* PdPtAg10 (#12): MACE-MPA-0 (machine-learned potential) B0 96 GPa
* ordered Sc3Ta0.5Nb0.5O (#225): SevenNet-0 (machine-learned potential) B0 221 GPa
* Y3PdLiAg (I4/mmm): MACE-MPA-0 (machine-learned potential) B0 54 GPa
* marcasite FeS2 (#58), at p = 8 GPa: PBEsol B0 211 GPa [observed: FeS2 (marcasite, Pnnm) at ambient pressure: bulk modulus 146.5 GPa (298 K, DAC XRD compression)]